Computed values

Formula; Symmetry; Case; Theory; Remark; ¹⁷⁷Hf Fermi contact hyperfine interaction [MHz]; Dipolar ¹⁷⁷Hf hyperfine coupling constant T (A∥ = a_iso + 2T) [MHz]
ordered Hf0.5Zr0.5O2; Pc; Y(Hf)-Al(Zr) pair, polar orthorhombic phase, Hf and Zr in alternate (001) planes, charge -1, spin 1/2, about C1 symmetry, nucleus: Hf with 7 O at 2.01 to 2.29 Å, 3.22 Å from the atom with the most spin; r2SCAN on HSE06 geometries; "this charge is never the stable one; the isotropic part lacks core polarization"; -2.37; 0.07
monoclinic hafnium dioxide; -; point defect Ir(Hf), charge +2, spin 3/2, about C1 symmetry, nucleus: Hf with 7 O at 2.03 to 2.23 Å, 3.21 Å from the atom with the most spin; PBEsol on HSE06 geometries; "hardly checked against measurements for such a metal; the ground state is unsure; the isotropic part lacks core polarization"; 7.04; 1.03
α-quartz germanium oxide; -; Hf(Ge)-Al(Ge) pair, charge 0, spin 1/2, about C1 symmetry, nucleus: Hf with 4 O at 1.91 to 2.03 Å, part of the defect, 2.03 Å from the atom with the most spin; HSE06; "HSE06, which gave the structure, may spread the hole too far; the isotropic part lacks core polarization"; -23.1; 4.43
β-trisilicon tetranitride; -; Mg(Si)-Hf(Si) pair, charge -1, spin 1/2, about Cs symmetry, nucleus: Hf with 5 N at 1.98 to 2.64 Å, part of the defect, 1.98 Å from the atom with the most spin; PBEsol on HSE06 geometries; the isotropic part lacks core polarization; -19.7; 7.13
wurtzite aluminium nitride; P6_3mc; Hf(Al)-Ge(Al) pair, charge -1, spin 1/2, about Cs symmetry, nucleus: Hf with 4 N at 2.00 to 2.23 Å and 1 Ge at 2.59 Å, part of the defect and with the most spin; PBEsol on HSE06 geometries; "hardly checked against measurements for such a metal; the orbital term is left out, and may be large; the isotropic part lacks core polarization"; -10.7; -8.48
cubic carbon; Fd-3m; point defect Hf(C), charge -1, spin 1/2, about D2d symmetry, nucleus: Hf with 12 C at 1.92 to 2.60 Å, part of the defect and with the most spin; HSE06; "hardly checked against measurements for such a metal; the orbital term is left out, and may be large; the isotropic part lacks core polarization"; -16.5; -9.10
beta-Ga2O3; C2/m; Ca on Ga's site next to Hf on Ga's site, charge +1, spin 1/2, on the Ga site with 6 O at a mean 2.00 Å and the Ga site with 6 O at a mean 2.00 Å, about C1 symmetry, nucleus: Hf with 6 O at 1.96 to 2.16 Å, part of the defect, 5.16 Å from the atom with the most spin; DD-PBE0 on HSE06 geometries; the isotropic part lacks core polarization; -0.01; 0.02
zircon-type hafnium orthosilicate; -; Vac(Si)-Ti(Hf) pair, charge -3, spin 1/2, about Cs symmetry, nucleus: Hf with 8 O at 1.97 to 2.40 Å, 2.12 Å from the atom with the most spin; HSE06; the isotropic part lacks core polarization; 0.23; 1.46